Calculated properties

We ran PET-MAD-S 1.6 (machine-learned potential) on La<sub>2</sub>AuZnSiGe (No. 187) ((1+1) SL) and found that its elastic modulus C<sub>44</sub> is 39.97 GPa, its highest Γ-point phonon frequency of the simulation cell is 280.6 1/cm, its VRH Poisson's ratio is 0.263, its aggregate compressional wave velocity V<sub>P</sub> is 4.039 km s⁻¹, its transverse acoustic velocity v<sub>T</sub> in polycrystalline form is 2.292 km s⁻¹ and its Debye temperature from elastic constants is 265.9 K.
When Y10CP (R-3m) (1 + 1 superlattice) is calculated with SevenNet-0 (machine-learned potential), the elastic modulus C<sub>44</sub> is 9.35 GPa, the VRH Poisson's ratio is 0.406, the aggregate compressional wave velocity V<sub>P</sub> is 3.740 km s⁻¹, the transverse acoustic velocity v<sub>T</sub> in polycrystalline form is 1.491 km s⁻¹ and the Debye temperature from elastic constants is 163.8 K.
We ran PET-MAD-S 1.6 (machine-learned potential) on BaPtSnGe<sub>2</sub> (No. 107) and found that its elastic modulus C<sub>44</sub> is 37.64 GPa, its VRH Poisson's ratio is 0.295, its aggregate compressional wave velocity V<sub>P</sub> is 3.764 km s⁻¹, its transverse acoustic velocity v<sub>T</sub> in polycrystalline form is 2.028 km s⁻¹ and its Debye temperature from elastic constants is 235.1 K.
We ran SevenNet-l3i5+D3(BJ) (machine-learned potential) on Hg<sub>4</sub>SeTe<sub>3</sub> (No. 156) and found that its elastic modulus C<sub>44</sub> is 7.93 GPa, its highest Γ-point phonon frequency of the simulation cell is 155.9 1/cm, its VRH Poisson's ratio is 0.404, its aggregate compressional wave velocity V<sub>P</sub> is 2.531 km s⁻¹, its transverse acoustic velocity v<sub>T</sub> in polycrystalline form is 1.014 km s⁻¹ and its Debye temperature from elastic constants is 105.7 K.
When VZnAlGa (I-4m2) (1 + 1 superlattice) is calculated with PET-OMAD-S (machine-learned potential), the elastic modulus C<sub>44</sub> is 84.29 GPa, the highest Γ-point phonon frequency of the simulation cell is 358.8 1/cm, the VRH Poisson's ratio is 0.241, the aggregate compressional wave velocity V<sub>P</sub> is 6.050 km s⁻¹, the transverse acoustic velocity v<sub>T</sub> in polycrystalline form is 3.535 km s⁻¹ and the Debye temperature from elastic constants is 485.0 K.
We ran EAM (force field) on Pd<sub>4</sub>CoNi (No. 129) and found that its elastic modulus C<sub>44</sub> is 82.41 GPa, its highest Γ-point phonon frequency of the simulation cell is 248.8 1/cm, its VRH Poisson's ratio is 0.362, its aggregate compressional wave velocity V<sub>P</sub> is 4.837 km s⁻¹, its transverse acoustic velocity v<sub>T</sub> in polycrystalline form is 2.248 km s⁻¹ and its Debye temperature from elastic constants is 315.0 K.
When CsSbS<sub>2</sub> (No. 160) is calculated with PET-OMAD-S (machine-learned potential), the elastic modulus C<sub>44</sub> is 22.31 GPa, the highest Γ-point phonon frequency of the simulation cell is 248.0 1/cm, the VRH Poisson's ratio is 0.281, the aggregate compressional wave velocity V<sub>P</sub> is 3.781 km s⁻¹, the transverse acoustic velocity v<sub>T</sub> in polycrystalline form is 2.088 km s⁻¹ and the Debye temperature from elastic constants is 227.5 K.
We ran PET-OMAD-S (machine-learned potential) on NiAs-type AuSn and found that its elastic modulus C<sub>44</sub> is 26.37 GPa, its VRH Poisson's ratio is 0.362, its aggregate compressional wave velocity V<sub>P</sub> is 3.194 km s⁻¹, its transverse acoustic velocity v<sub>T</sub> in polycrystalline form is 1.486 km s⁻¹ and its Debye temperature from elastic constants is 176.5 K. Measurements on it find a Poisson's ratio of 0.3 (δ, polycrystal, resonance).
When Zn<sub>2</sub>Ga<sub>2</sub>O<sub>5</sub> (No. 160) is calculated with MACE-MPA-0 (machine-learned potential), the elastic modulus C<sub>44</sub> is 49.05 GPa, the highest Γ-point phonon frequency of the simulation cell is 621.6 1/cm, the VRH Poisson's ratio is 0.364, the aggregate compressional wave velocity V<sub>P</sub> is 6.194 km s⁻¹, the transverse acoustic velocity v<sub>T</sub> in polycrystalline form is 2.866 km s⁻¹ and the Debye temperature from elastic constants is 426.9 K.
When WMoRu<sub>2</sub> (No. 123) is calculated with PET-OMat-S (machine-learned potential), the elastic modulus C<sub>44</sub> is 145.8 GPa, the highest Γ-point phonon frequency of the simulation cell is 204.5 1/cm, the VRH Poisson's ratio is 0.320, the aggregate compressional wave velocity V<sub>P</sub> is 5.627 km s⁻¹, the transverse acoustic velocity v<sub>T</sub> in polycrystalline form is 2.896 km s⁻¹ and the Debye temperature from elastic constants is 392.2 K.
When AgHgAlGaO<sub>4</sub> (No. 187) ((2+2) SL) is calculated with SevenNet-l3i5 (machine-learned potential), the elastic modulus C<sub>44</sub> is 12.15 GPa and the VRH Poisson's ratio is 0.357.
We ran PET-OMat-S (machine-learned potential) on NbRu<sub>2</sub>Ti (No. 123) and found that its elastic modulus C<sub>44</sub> is 74.47 GPa, its highest Γ-point phonon frequency of the simulation cell is 246.9 1/cm, its VRH Poisson's ratio is 0.358, its aggregate compressional wave velocity V<sub>P</sub> is 5.739 km s⁻¹, its transverse acoustic velocity v<sub>T</sub> in polycrystalline form is 2.696 km s⁻¹ and its Debye temperature from elastic constants is 363.2 K.
When MgYCuP<sub>2</sub> (No. 156) is calculated with PET-OMAD-S (machine-learned potential), the elastic modulus C<sub>44</sub> is 41.98 GPa, the VRH Poisson's ratio is 0.265, the aggregate compressional wave velocity V<sub>P</sub> is 5.687 km s⁻¹, the transverse acoustic velocity v<sub>T</sub> in polycrystalline form is 3.217 km s⁻¹ and the Debye temperature from elastic constants is 403.8 K.
When TiCo<sub>2</sub>Rh (No. 123) is calculated with MACE-MPA-0 (machine-learned potential), the elastic modulus C<sub>44</sub> is 130.2 GPa, the highest Γ-point phonon frequency of the simulation cell is 241.0 1/cm, the VRH Poisson's ratio is 0.300, the aggregate compressional wave velocity V<sub>P</sub> is 5.788 km s⁻¹, the transverse acoustic velocity v<sub>T</sub> in polycrystalline form is 3.095 km s⁻¹ and the Debye temperature from elastic constants is 441.5 K.
When Hf<sub>2</sub>NiCu<sub>3</sub>Ga<sub>2</sub> (No. 156) is calculated with PET-OMat-S (machine-learned potential), the elastic modulus C<sub>44</sub> is 63.76 GPa, the highest Γ-point phonon frequency of the simulation cell is 229.5 1/cm, the VRH Poisson's ratio is 0.310, the aggregate compressional wave velocity V<sub>P</sub> is 4.558 km s⁻¹, the transverse acoustic velocity v<sub>T</sub> in polycrystalline form is 2.393 km s⁻¹ and the Debye temperature from elastic constants is 323.4 K.
We ran PET-MAD-S 1.6 (machine-learned potential) on Hf<sub>2</sub>Zr<sub>2</sub>CN<sub>2</sub> (No. 119) ((1+1) SL) and found that its elastic modulus C<sub>44</sub> is 127.4 GPa, its highest Γ-point phonon frequency of the simulation cell is 552.6 1/cm, its VRH Poisson's ratio is 0.198, its aggregate compressional wave velocity V<sub>P</sub> is 6.091 km s⁻¹, its transverse acoustic velocity v<sub>T</sub> in polycrystalline form is 3.736 km s⁻¹ and its Debye temperature from elastic constants is 510.7 K.